Calculated properties

PBEsol run on Sc4In3N7 (space group R3m, No. 160) (remark: without LO-TO splitting) finished: highest-frequency Γ mode without LO–TO splitting = 624 cm-1